Calculated properties

Task: estimate the HISS result for a native N interstitial (N$_{\mathrm{i}}$) in c-boron nitride (μ$_{tot}$(q = 0) = 1 μB, μ$_{tot}$(q = -1) = 0 μB) (remark: such values missed their lab check).
Answer: Franck–Condon shift d$_{FC}$ in charge state 0, from the geometry of charge state -1 0.66 eV, Huang-Rhys parameter for charge state 0, from the relaxed geometry of charge state -1 5.5, ħΩ (charge 0, 0/-1 configuration coordinate) 111 meV, Franck–Condon shift d$_{FC}$ in charge state -1, from the geometry of charge state 0 0.78 eV, Huang-Rhys parameter for charge state -1, from the relaxed geometry of charge state 0 6.5 and ħΩ (charge -1, 0/-1 configuration coordinate) 113 meV

Q: What does r2SCAN on r2SCAN+rVV10 geometries give for a C atom (bonded to H, N and 2 C; one of 2 alike) of intact adsorbed SiH3(NiPr2) on clean anatase-TiO$_2$(101) slab (adsorbed at a surface density of 0.86 × 10¹⁴ per cm²)?
A: The Bader charge on C in the ground state is 0.39 e, the q$_{Bader}$(C) with the core hole (hole charge included) is -0.73 e, the adsorbate Bader electron gain in the core-hole state (overstates charge transfer) is 0.08 and the CLS_max − CLS_min for C 1s over like atoms (initial state) is 0.12 eV.

Q: What does G0W0@ωB97X-D3(BJ)//ωB97X-D3(BJ) give for gaseous Mo(iPrCp)2 (name: bis(isopropylcyclopentadienyl)molybdenum) (remark: not checked against measurements)?
A: The IE of occupied level 13, numbered from the top with degenerate levels merged is 12.3 eV, the IE of occupied level 14, numbered from the top with degenerate levels merged is 12.9 eV, the IE of occupied level 15, numbered from the top with degenerate levels merged is 13.3 eV, the IE of occupied level 16, numbered from the top with degenerate levels merged is 13.5 eV, the IE of occupied level 17, numbered from the top with degenerate levels merged is 13.6 eV and the IE of occupied level 18, numbered from the top with degenerate levels merged is 14.2 eV.

Task: estimate the r2SCAN + Kubo-Greenwood on PBEsol geometries result for Ta$_{45}$Ti$_{30}$N$_{25}$ in the amorphous state (quenched from the melt, no thermal motion) (remark: this method missed its lab check on glasses; a learned potential made the glass).
Answer: ρ$_0$ 194 uOhm cm

Task: estimate the ωB97M-V//ωB97X-D3(BJ) result for the gas-phase dissociation NbCl4(NHtBu)⁺ → NbCl3(NHtBu) + Cl⁺ (remark: not checked against measurements; the ion is at best metastable).
Answer: energy change on dissociation at 0 K 7.17 eV

Task: estimate the r2SCAN + Kubo-Greenwood on PBEsol geometries result for Ta$_{36}$Al$_{24}$C$_{40}$ in the amorphous state (quenched from the melt, no thermal motion) (remark: this method missed its lab check on glasses; some light atoms bonded to each other; a learned potential made the glass).
Answer: ρ$_0$ 232 uOhm cm

Task: estimate the HISS result for a near-interface C_Si defect in Al$_2$O$_3$/4H-SiC(0001) (site bound to 4 C in 4H-SiC, 0.6 Å from interface 2, where its (000$\bar{1}$) carbon face meets Al$_2$O$_3$) (remark: one site in one model; includes a wider rearrangement of the stack; the same calculation in HSE06 missed its lab check).
Answer: +2/+1 trap level above the valence band edge of 4H-SiC 1.79 eV and +1/-1 trap level above the valence band edge of 4H-SiC 1.99 eV

Task: estimate the result of a mean-field microkinetic model on optB88-vdW//rev-vdW-DF2 (worse than guessing on published processes) for thermal ALD of Ir on Ir(100) from Ir(CH2CHCH2)3, then HCOOH (doses: 10 Pa for 2 s then 100 Pa for 10 s, with 5 s purges) (remark: this model missed its lab check; the model has no sink for the precursor's carbon, so any that stays limits growth; no growth of Ir, with solid C favoured; that may be false, as this functional puts deposition too far uphill).
Answer: net Ir GPC at 100 °C 0.00 atoms/nm² and net Ir GPC at 200 °C 0.019 atoms/nm²

Q: What does CCSD(T)//ωB97X-D3(BJ) give for the gas-phase insertion HfF4 + SiHCl → Hf(SiHClF)F3 (remark: the same calculation in ωB97M-V missed its lab check on activation energies; its basis overbinds saddles with such heavy atoms, so the barrier is probably too low)?
A: The singlet TS enthalpy at 298 K with respect to the isolated reactants (step 2 of 2) is -74.6 kJ mol⁻¹.

Q: What does r2SCAN give for a Ga atom (bonded to 4 O; 3.72 Å from the defect) at an O vacancy (charge +2; the missing O was bonded to 2 Ga and 1 Zn; nearest metals Ga at 1.9 Å, Ga at 2.0 Å, Zn at 2.0 Å, Zn at 3.2 Å and Ga at 3.3 Å) in amorphous Ga-Zn oxide (Ga:Zn = 2:1) (remark: such values missed their lab check; a learned potential made the glass; includes a lasting rearrangement of the glass; the sign means little, as η is near 1)?
A: The ⁷¹Ga NMR quadrupolar coupling parameter C_Q is 12.6 MHz and the EFG asymmetry parameter η is 0.90.

Q: What does PBEsol on r2SCAN geometries give for amorphous Ni$_{60}$Nb$_{40}$ with one Ni atom replaced by Pt (averaged over sites) (remark: the same calculation in r2SCAN missed its lab check; a learned potential made the glass; only 2 sites gave a value; sites were chosen for an easy hop of the host's atom)?
A: The vacancy-mechanism activation energy referenced to Ni self-diffusion, ΔE$_m$ − E$_b$ with E$_b$ positive for attraction is -0.15 eV.

Task: estimate the ωB97X-D3(BJ) result for gaseous MnCp(C2Me2)(CO)⁺ (doublet, cation of: (2-butyne)(carbonyl)(cyclopentadienyl)manganese) (remark: a ground state's spin is unsure).
Answer: Hirshfeld spin population on the 2-butyne ligand -0.04 and Hirshfeld spin population of the CO ligand -0.02

Task: estimate the DD-PBE0 on HSE06 geometries result for a defect pair of a Si-on-C antisite and substitutional Al on the Si site (Si$_{\mathrm{C}}$–Al$_{\mathrm{Si}}$) in 4H-carborundum (space group No. 186) (4H polytype, charge 0, spin 1/2, on the quasi-cubic site of C and the quasi-cubic site of Si, about C3v symmetry, nucleus: Al with 3 C at 1.93 Å and 1 Si at 2.36 Å, part of the defect, 2.36 Å from the atom with the most spin) (remark: the isotropic part lacks core polarization).
Answer: ²⁷Al isotropic hyperfine coupling constant -16.3 MHz and axial part b of the aluminum-27 hyperfine interaction (A∥ = A$_{iso}$ + 2b) 17.3 MHz

Task: estimate the r2SCAN-D4//ωB97X-D3(BJ) result for the gas-phase protolysis MoH2(EtCp)2 + HCl → MoH2(EtCp)Cl + EtCpH (EtCpH: 1-ethylcyclopentadiene) (remark: the same calculation in ωB97M-V missed its lab check on activation energies; the saddle lies below the separated products).
Answer: activation enthalpy ΔH‡ at 298 K for the singlet pathway from isolated reactants 83.3 kJ mol⁻¹

Q: What does RPBE//rev-vdW-DF2 give for Si* + MoO$_2$Br$_2$* → SiBr* + MoO$_2$Br* on Si-terminated Mo$_5$Si$_3$(110) (remark: this method puts whole depositions too far uphill)?
A: The ΔE$_r$ (each adsorbed species calculated separately) is -0.74 eV.

Q: What does r2SCAN give for a defect pair of substitutional Fe on the Ga site and substitutional Ca on the Ga site (Fe$_{\mathrm{Ga}}$–Ca$_{\mathrm{Ga}}$) in beta-gallia (lowest-energy configuration for each charge state) (remark: the supercell may bias an open shell's anisotropy; not checked against measurements)?
A: The change in formation energy per unit tensile biaxial strain in the (001) plane for charge state -1 with the Fermi level at the valence band maximum is -249 meV/% and the rate of change of formation energy with axial tensile strain, stress applied along [100] only, charge -1, electron chemical potential at the valence band maximum is -60 meV/%.

Q: What does r2SCAN give for Na at the Σ5 symmetric tilt grain boundary on the (310) plane with [001] tilt axis in fcc Cu (solute on the Cu site 1.6 Å away from the interface plane, boundary area of 0.81 nm² per solute atom) (remark: this method missed its lab check)?
A: The E$_{seg}$ relative to a substitutional site in bulk Cu (negative if bound) is -0.51 eV.

Task: estimate the PBEsol on r2SCAN geometries result for an extra Mo atom in amorphous Y2O3 (charge +3, mean over cells) (remark: not checked against measurements; a learned potential made the glass; an electronic state is unsure; a lower path may be missing; the glass settles at the lowest site, which raises the barrier).
Answer: migration barrier over 10 Å from the lowest-energy site 4.18 eV

Q: What does PBE0-D3(BJ)/SMD//B3LYP-D4 give for the splitting of the Ge-Ge bond by HF under aqueous conditions in the Ge(OH)$_2$F-GeH$_3$ cluster representing germanium (3 added explicit waters, c(etchant) = 1 mol/L, along the associative path) (remark: this method missed its lab check; in ωB97M-V/SMD it lies below a neighboring minimum, so is no barrier from that side)?
A: The ΔG(TS3, 2 H transfers) vs. separated reactants at 25 °C is 157.2 kJ mol⁻¹.

Q: What does r2SCAN+rVV10 give for one Sc atom on free-standing monolayer 1H-MoTe2 with O in place of one Te of the upper face (remark: this method missed its lab check; the highest hop lies on one face, not in the crossing)?
A: The energy at the penetration transition state, referenced to the free atom is -1.53 eV, the transition-state energy of through-layer migration, bulk scandium as reference is 2.67 eV and the energy change from an adatom on the pristine sheet to the transition state for crossing the sheet is 0.33 eV.

Task: estimate the DD-r2SCAN result for substitutional Ta on the Al site (Ta$_{\mathrm{Al}}$) in alpha-aluminium oxide (space group No. 167) (net magnetization 1 μB (q = -3), 0 μB (q = -4), metastable geometry for q = -4) (remark: one charge is never the lowest (negative U)).
Answer: mass-weighted displacement ΔQ between charge states -3 and -4 2.07 amu^½ Å and maximum displacement of any atom between the q = -3 and q = -4 geometries 0.21 Å

Q: What does RPBE//r2SCAN+rVV10 give for the reaction Cl(g) → Cl(surface) on Cl/Ta(110) with 13.0 Cl atoms nm⁻² adsorbed on the originally clean surface (in-plane supercell area: 0.92 nm2) (remark: r2SCAN+rVV10 missed its lab check)?
A: The avg. reaction energy, zero to current coverage is -3.28 eV.

Task: estimate the HSE06 result for a defect pair of substitutional Y on the Hf site and substitutional Nb on the Hf site (Y$_{\mathrm{Hf}}$–Nb$_{\mathrm{Hf}}$) in m-hafnium dioxide (charge -1, spin 1/2, about C1 symmetry, nucleus: Hf with 7 O at 2.01 to 2.28 Å, 3.4 Å from the atom with the most spin) (remark: hardly checked against measurements for such a metal; the isotropic part lacks core polarization).
Answer: ¹⁷⁷Hf HFC principal value A$_{ii}$ (lowest in magnitude) 4.99 MHz, ¹⁷⁷Hf A-tensor eigenvalue of intermediate magnitude 5.69 MHz and principal component of A(¹⁷⁷Hf) with the largest absolute value 6.84 MHz

Task: estimate the r2SCAN result for Sc on B's site in cubic BAs (space group F-43m) (net spin 1 μB at charge +1 and 0 μB at charge 0) (remark: it has rearranged away from the named sites; one charge would lose its carrier to a band; such energies were too low in their lab check).
Answer: vertical emission energy for radiative electron capture at charge state +1 1.08 eV and E$_{opt}$ (vertical), hole photoionization to the valence band from charge +1 0.30 eV